optB88-vdW//rev-vdW-DF2 run on Ir(acac)3* → Ir(acac)2* + acac* on Al-precovered Ir(111) (11.2 Al/nm²), 1.61 nm² cell, acac: acetylacetonate (remark: the same calculation in rev-vdW-DF2 missed its lab check on clean surfaces' barriers; the surface itself rearranges; the layer rearranges into a higher form than its reference, and a lower one may exist; the search may have missed a lower arrangement of the layer; DFT didn't follow the whole path) finished: reaction barrier measured from the adsorbed reactant = 0.41 eV, saddle-point energy with respect to the gaseous reactant = -3.44 eV
r²SCAN+rVV10 run on Re_6 on ML 1T-PtSe2, lowest form found, unreacted with the surface (remark: this method missed its lab check; rests on an intact structure that is metastable against reacting with the surface) finished: average adatom–adatom binding energy per atom of the cluster, isolated-adatom reference (positive = attractive) = 2.86 eV, reaction energy for cluster(N) → cluster(N−1) + isolated adatom, all adsorbed = 5.27 eV, excess energy per atom relative to the bulk metal = 2.91 eV, Eb = (E_slab + n E_atom − E_cluster/slab)/n = 5.05 eV, energy to split into supported clusters of 3 and 3 atoms = 6.70 eV
HSE06 ΔSCF on r²SCAN+rVV10 geometries run on pristine Cu2O(111), surface Cu atom (bonded to O; 1.1 Å below the adsorbate-free surface's top heavy atom; one of 4 alike) beside reacted SiHMe3 (split into C3H9Si (on O) and OH (with O from the slab, with no bond to the surface)), coverage 0.81 per nm² (remark: its lab check passed, but had no case like this; another termination may be more stable; the surface is metastable, as it has a lower form; includes a rearrangement of the slab; its calibration, in a metal, may not carry over; other products may be lower; less sure for a transition metal in a compound) finished: binding energy Eb of the copper 2p3/2 level with respect to the vacuum level of the surface without adsorbates (calibrated to one measured line) = 937.69 eV
r²SCAN run on Si0.5Ge0.5(100)-(2×1), with one H on each dimer atom, recoil ejection of SiH from the surface, kick along the outward normal to the group SiH as a whole, which has 2 Si-Si and 1 Si-Ge bonds to the surface and whose Si lies 1.54 Å below the highest atom, 1.22 nm² cell at 0 K finished: mean d_Si-Si to the surface prior to the kick = 2.35 angstrom, interatomic distance in the Si–Ge bond to the surface before momentum transfer = 2.46 angstrom, intragroup Si-H bond length before the kick = 1.49 angstrom, net Bader charge on the group before the kick = 0.05 e
r²SCAN+rVV10//rev-vdW-DF2 run on HfH(cyclo[CCHCHCHCH])CpCl adsorbed on Hf/N-terminated HfN(100) (remark: the same calculation in rev-vdW-DF2 missed its lab check) finished: formation energy relative to Hf(s), CH4(g), HCl(g) and H2(g) = 5.62 eV
optB88-vdW//rev-vdW-DF2 run on SiH2I2* dissociation to SiH2I* and I* on N(CH3)2-precovered (3.7 nm⁻²), Si-terminated C54-TiSi2(111), 1.36 nm² cell (remark: the same calculation in rev-vdW-DF2 missed its lab check on clean surfaces' barriers; the layer rearranges into a higher form than its reference, and a lower one may exist) finished: transition-state energy relative to the separately adsorbed products = 1.05 eV
B2GP-PLYP-D3(BJ)//ωB97X-D3(BJ) run on gas-phase dissociative electron attachment e⁻ + MgCp(CF3) → MgCp⁻ + CF3 (remark: not checked against measurements) finished: 0 K thermochemical threshold energy = 1.99 eV
rev-vdW-DF2//r²SCAN+rVV10 run on Si(100)-p(2×2), bare, with buckled dimers, reaction AlCl3 → AlCl2* + Cl* (dissociative adsorption), 1.18 nm² cell (remark: r2SCAN+rVV10 missed its lab check on barriers; a lower path may exist; the saddle may be that of another motion) finished: forward barrier from the adsorbed state = 0.42 eV, ETS relative to the separated reactants = -1.65 eV, reverse activation barrier Ea,r = 0.29 eV
HSE06 run on alpha-quartz SiO2 (P3221), S on O's site next to interstitial O, in its lowest form at each charge (remark: not checked against measurements) finished: algebraically smallest eigenvalue of Pij, the elastic dipole tensor, in the 0 charge state (positive if the crystal expands) = 1.6 eV, intermediate eigenvalue of the elastic dipole tensor in charge state 0 (positive for lattice expansion) = 4.1 eV, P1 in the 0 charge state (elastic dipole principal values ordered P1 ≥ P2 ≥ P3, positive for dilatation of the crystal) = 19.2 eV
r²SCAN run on diamond-cubic Ge (Fd-3m), Al on Ge's site next to interstitial F, in its lowest form at each charge finished: algebraically smallest eigenvalue of Pij, the elastic dipole tensor, in the 0 charge state (positive if the crystal expands) = 5.3 eV, intermediate eigenvalue of the elastic dipole tensor in charge state 0 (positive for lattice expansion) = 5.4 eV, P1 in the 0 charge state (elastic dipole principal values ordered P1 ≥ P2 ≥ P3, positive for dilatation of the crystal) = 13.5 eV
optB86b-vdW on r²SCAN geometries run on Nb2N (P-31m, trigonal), interstitial Sb (remark: not checked against measurements; a lower, disordered structure isn't counted; it pushes an atom of N off its site) finished: Sb defect formation energy (reference: elemental bulk Sb) = 7.94 eV
r²SCAN+rVV10 run on a rearranged form of hydroxylated tetragonal SrTiO3(001), SrO-ended, with OH that bridge two Sr and lattice OH, after adsorbing 0.8 HCl per nm², 1.21 nm² cell (remark: a rebuilt layer, which a real surface needn't reach) finished: average Bader charge, before surface modification, on surface Sr atoms that receive 1 added Cl = 1.63 e, avg. Bader partial charge, surface Sr carrying 1 added Cl, after modification = 1.63 e, average backbond length to O before the modification for surface Sr bound to 1 of the added Cl (intact backbonds only) = 2.606 angstrom, post-modification average Sr–O back-bond distance (unbroken bonds) at surface Sr sites with 1 added Cl = 2.629 angstrom
LC-ωPBE-D3(BJ)/SMD//B3LYP-D4 run on Sc-N bond cleavage of Sc(OH)2(H2O)-NHSc(OH)2(H2O) by aqueous H2O2 on a path conserving the O-O bond of H2O2, with Sc(OH)2(H2O)-NHSc(OH)2(H2O) a cluster model of ScN, 3 further explicit waters, etchant at 1 mol/L, a path on which the metal first binds the new group (remark: this method missed its lab check; includes the metal's uptake of water; the metal may hold too few waters; forms with a further bridge, which can be much lower, were left out) finished: free energy of the pre-reaction complex with respect to the isolated reactants at 25 °C = -61.9 kJ/mol, Gibbs free energy of the first transition state (Sc-O bond formation and H transfer) relative to the separated reactants at 25 °C = -30.4 kJ/mol, G_rel of the intermediate after coordination of a new non-water ligand to the metal and before bond cleavage (25 °C, reference: separated reactants) = -79.6 kJ/mol, ΔG(separated reactants → TS2) for Sc–N bond cleavage with transfer of hydrogen at 25 °C = -24.1 kJ/mol, ΔGPC relative to isolated reactants (T = 25 °C) = -134.2 kJ/mol
r²SCAN run on non-crystalline In–Ga–Zn oxide with [In]:[Ga]:[Zn] = 5:1:6, O atom (bonded to 2 In and 1 Zn; to 3 In and 1 Zn without the defect; 2.76 Å from the defect) at an O vacancy with one H 3.2 Å away (charge -1; as H on metal; the missing O was bonded to 1 In, 1 Ga and 1 Zn; the metals nearest to the vacant site are In at 1.7 Å, In at 2.0 Å, In at 2.3 Å, Zn at 2.3 Å and Zn at 3.7 Å) (remark: such values missed their lab check; a learned potential made the glass; the structure isn't a minimum in HSE06; metals trap two of the electrons, and in HSE06 such forms are almost never as stable as charge +1) finished: NQCC C_Q for ¹⁷O = 4.46 MHz, quadrupolar asymmetry = 0.77
LDA run on Ba4Ti3O10 (Ruddlesden-Popper), stress-free, space group Fmm2, the ideal Ruddlesden-Popper cell's axes a ≤ b, single domain at 0 K and fixed strain (remark: the same calculation in r2SCAN+rVV10 missed its lab check; functionals disagree over twofold along one direction; the cell is polar, so this may be a frozen ferroelectric's response) finished: lowest eigenvalue of ε(0) = 37.1, intermediate principal static dielectric constant = 99.5, largest eigenvalue of the static dielectric tensor = 156
RPBE-D3(0) on r²SCAN+rVV10 geometries run on one O atom on free-standing monolayer h-BN with a four-atom hole (one N and its three neighbours) whose 6 rim atoms are replaced by O (remark: r2SCAN+rVV10 missed the one such barrier measured; the top is that of leaving the landing site, not of the opening itself; assumes that the spin changes freely; changing places with one of the sheet's atoms may be far easier; partly strain, at r2SCAN+rVV10's lattice constant) finished: penetration barrier through the sheet from the landing site = 1.95 eV